## amorphous mixed oxide of indium, gallium and zinc in the atomic proportions 2:3:1, In atom (bonded to 5 O; to 6 O without the defect; 2.60 Å from the defect) at an O vacancy holding one H (charge -1; as H on metal; the missing O was bonded to 2 In, 1 Ga and 1 Zn; nearest metals In at 1.5 Å, In at 1.8 Å, In at 2.6 Å, In at 2.8 Å and Ga at 3.4 Å)
r2SCAN results
remark: not checked against measurements; a learned potential made the glass; metals trap two of the electrons, and in HSE06 such forms are almost never as stable as charge +1; without the cell's charged background, about 0.2 eV higher per unit of positive charge; with the core hole its sign may differ
initial-state indium 1s core-electron binding energy minus its mean value in the film without defects: 0.12 eV
initial-state chemical shift of the In 1s XPS binding energy from the same atom's defect-free value: 0.38 eV

## dissociation of adsorbed cyclo[C(CH<sub>3</sub>)(SiI<sub>3</sub>)CHCHCHCH] into adsorbed MeCp and SiI<sub>3</sub> on the Si-terminated (011) surface of PtSi (lattice parameters b < a < c)
harmonic transition-state theory on optB88-vdW//rev-vdW-DF2 results
remark: the same calculation in rev-vdW-DF2 missed its lab check on barriers
log10 of the forward rate constant in s⁻¹ at 200 °C: 4.2
log10 of the forward rate constant in s⁻¹ at 300 °C: 5.9
log10 of the forward rate constant in s⁻¹ at 400 °C: 7.2
log10 of the reaction probability per incident gas molecule at 300 °C: 0.0

## (111) surface of copper with one adatom, reaction CuCl2* + pyridine(g) → CuCl2(py)* (py = pyridine) at the added Cu atom (originally bonded to 3 Cu), lateral cell area of 1.37 nm²
rev-vdW-DF2//r2SCAN+rVV10 results
remark: not checked against measurements; a state may be metastable
energy change on ligand uptake: -1.08 eV

## oxygen interstitial in a-In<sub>2</sub>O<sub>3</sub>, E<sub>F</sub> = E<sub>c</sub>, μ = ½E(O<sub>2</sub>), O_a–O_b peroxo species when q = 0, r(O_a–In) = 2.13, 2.21 Å, r(O_b–In) = 2.18, 2.28 Å
HISS results
remark: a learned potential made the glass; not checked against measurements, and a related check on crystals missed; one site in one model
E^f (q = 0): 0.52 eV
E^f (q = -2): -1.01 eV

## indium(III) nitride
r2SCAN results
on-site force constant of In along the softest direction: 13.9 eV/Å²
intermediate principal value of the onsite force-constant tensor Φ<sub>ii</sub> of the indium atom: 14.7 eV/Å²
In self-force constant along the stiffest principal axis: 14.7 eV/Å²

## α-cristobalite SiO<sub>2</sub>(101) surface with 2.4 OSi(CH3)3 and 2.4 OH groups per nm², surface Si atom (bonded to O and 2 C, and to O of the adsorbate; 1.4 Å below the adsorbate-free surface's top heavy atom) beside reacted RuO4 (turned into CH3O4Ru (with CH3 from the slab, on Si)), surface coverage 0.61 nm⁻²
PBEsol ΔSCF on r2SCAN+rVV10 geometries results
remark: its lab check passed, but had no case like this; one of several forms of this termination; other products may be lower
E<sub>B</sub>(Si 2p3/2) (adsorbate-free surface E<sub>vac</sub> = 0, calibrated to one experimental line): 106.35 eV
ΔBE(Si 2p3/2) vs. the substrate peak: -1.23 eV

## F-terminated Si(100)-(2×1), one F per dimer atom, etch step (*Ge)2(*SiF)SiF + HF(g) → (*Ge)2SiF2 + *SiHF (HF breaking the Si-Si dimer bond; Ge in place of two of the site's Si neighbours), lateral cell area of 1.18 nm²
transition-state theory on r2SCAN+rVV10 results
remark: this method missed its lab check on barriers
base-10 logarithm of the forward rate per unoccupied site in s⁻¹, from the gas at 1 Torr, 25 °C: -15.9
base-10 logarithm of the forward rate per unoccupied site in s⁻¹, from the gas at 1 Torr, 250 °C: -7.7
base-10 logarithm of the forward rate per unoccupied site in s⁻¹, from the gas at 1 Torr, 600 °C: -3.2
log10(k/s⁻¹) from the adsorbed state at 25 °C: -11.5
log10(k/s⁻¹) from the adsorbed state at 250 °C: -1.2
log10(k/s⁻¹) from the adsorbed state at 600 °C: 4.3

## Ca-substituted wurtzite ZnO (8.33% cation-site substitution), fully relaxed, single Zn<sub>44</sub>Ca<sub>4</sub>O<sub>48</sub> SQS
PBEsol results
remark: not checked against measurements
ε<sub>⊥</sub>(0) relative to c at fixed strain: 9.56
ε<sub>33</sub>^S (static): 10.71

## antipolar orthorhombic (Pbca) ZrO2 with La on 6.25% of the cation sites, Ge on 3.12% of the cation sites and compensating vacancies on 1.56% of the O sites, stress-free, one quasi-random Zr29La2GeO63 cell
PBEsol results
remark: not checked against measurements
relative energy with respect to the ferroelectric Pca2_1 phase: -6.5 meV per formula unit

## planar-constrained hexagonal h-AlN with 8.33% of the cations replaced by B, fully relaxed, single Al<sub>44</sub>B<sub>4</sub>N<sub>48</sub> SQS
HSE06 on r2SCAN+rVV10 geometries results
remark: not checked against measurements
ΔE vs. wurtzite (B4): 271.3 meV per formula unit

## gas-phase dissociative electron attachment e⁻ + i-C3F7OCH3 → CH3OC(CF3)2 + F⁻, parent molecule: heptafluoroisopropyl methyl ether
ωB97M-V//ωB97X-D3(BJ) results
remark: not checked against measurements
0 K thermochemical threshold energy: 1.39 eV

## gas-phase reaction GeH2(PH3) → GeH2 + PH3
a collision-limit estimate on ωB97M-V//PBE0-D3(BJ) results
remark: not checked against measurements
log10(k∞,max/s⁻¹) at 200 °C: 8.2
log10(k∞,max/s⁻¹) at 300 °C: 9.6
log10(k∞,max/s⁻¹) at 400 °C: 10.6

## reaction Ti(N(CH3)2)3(Cp)* → Ti(CH3NCH2)(N(CH3)2)2(Cp)* + H* on Si-terminated TiSi(210) (axes b < c < a)
RPBE//rev-vdW-DF2 results
remark: the reactant is unbound in this method, so this means little
activation barrier relative to the adsorbed reactant: 1.25 eV

## substitutionally disordered FCC Cu<sub>0.917</sub>In<sub>0.083</sub>
r2SCAN results
a-axis lattice constant: 3.660 Å
mean nearest-neighbour Cu-Cu distance: 2.574 Å
average Cu-In bond length, d<sub>avg</sub>: 2.664 Å
mean nearest-neighbour In-In distance: 2.860 Å

## Si(001)-(2×1):H, reaction SnCl4(g) + H* → SnCl3* + HCl(g) (exchange with a surface group; the two bonds swap partners) at a surface Ge atom next to Si, 2.36 nm² slab cell
transition-state theory on ωB97M-V//r2SCAN+rVV10 results
remark: not checked against measurements; a lower path may exist
log10(k/s⁻¹) from the adsorbed state at 800 °C: 5.8
log10(k/s⁻¹) from the adsorbed state at 1000 °C: 7.0

## monoclinic HfO2 (P21/c), interstitial Mo, net spin 2 μB at charge +2 and 1 μB at charge +1, in a metastable form at charge +1
DD-r2SCAN results
remark: the host also self-traps holes; such values missed their lab check
vertical transition energy for radiative hole capture, initial charge state +1: 3.20 eV
vertical excitation energy from the VBM to the defect level, initial charge state +2: 5.04 eV